Simulation summary

Sc5Ge2Sb2 (Cmce), 121Sb Mössbauer effect by r2SCAN meta-GGA → isomer shift against InSb (Sb) 1.35 mm/s, quadrupole coupling (Sb) 1.80 mm/s, field gradient Vzz (Sb) -4.10 ×10²¹ V/m², field gradient's asymmetry (Sb) 0.55
Sr2Rh2Zn3 (C2/m) by r2SCAN meta-GGA → elastic constant (C44) 42.3 GPa, elastic constant (C55) 19.6 GPa, elastic constant (C66) 24.2 GPa, elastic constant (C15) -6.6 GPa, elastic constant (C25) 7.1 GPa, elastic constant (C35) 15.7 GPa
Sc2O3 (Pna21) by r2SCAN meta-GGA → mean electron mass 7.10 m_e
ZnMo2O4 (P1) by HSE06 hybrid DFT → calculated band gap 2.44 eV